DFT results

Crystal & Symmetry & Theory & m$_e$* [mₑ] \\
\hline
cadmium yttrium oxide (CdY$_2$O$_4$) & Cmcm, orthorhombic & PBEsol+U & 0.37 \\